DFT results

When the band of the symmetric C-H stretch of CH3 bonded to Si (3 modes per cell) at the reacting site before the step O-SiMe3* + SiH2(NEt2)2 → O-SiH2(NEt2)* + SiMe3(NEt2) (earlier: SiMe3(NMe2) binds at O-H and loses NMe2 as HNMe2) on OH-terminated α-cristobalite SiO2(101) with 4.9 single Si-OH groups per nm² (in-plane cell area of 1.6 nm²) is calculated with PBEsol (remark: such values missed their lab check in r2SCAN+rVV10), the harmonic wavenumber (intensity-weighted mean) is 2945 cm-1.
We ran rev-vdW-DF2 on the band of the symmetric N-H stretch of NH2 bonded to Hf (3 modes per cell) at the reacting site before the step N-H* + N-Hf(NH2)3* → (N)2Hf(NH2)2* + NH3 (earlier: HfCl4 binds at N-H and loses Cl as HCl, then NH3 replaces the grafted group's Cl with NH2, releasing HCl (three times)) on β-Si3N4(0001) with NH2 and NH coverages of 6.0 and 6.0 nm⁻² (in-plane cell area of 1.5 nm²) (remark: such values missed their lab check in r2SCAN+rVV10) and found that its harmonic wavenumber (intensity-weighted mean) is 3373 cm-1.